Simulation summary

compound, space group, functional, formation energy from the elements [eV atom⁻¹]
Sr2ZnSi3, Fmmm, r2SCAN, -0.51
Ba6YO7, R-3, r2SCAN+rVV10, -2.92
CaAs2O6, P63/mcm, r2SCAN, -1.93
Hf2Co3Ni4, C2/m, r2SCAN, -0.36